Computed values

According to CCSD(T) with measured sublimation enthalpies, the reaction MoO2Br2(g) + H2O(g) → Mo(s) + 3/2 O2(g) + 2 HBr(g) has a heat of reaction at 298 K (ΔH) of 7.13 eV.
At the CCSD(T) with measured sublimation enthalpies and rev-vdW-DF2's formation energy of the solid level, the reaction 4/3 AlH3(N(CH3)3)(g) + 1/2 [RhCl(CO)2]2(g) → RhAl(s) + 1/3 AlCl3(g) + 4/3 N(CH3)3(g) + 2 CO(g) + 2 H2(g) shows a heat of reaction at 298 K (ΔH) of -2.16 eV.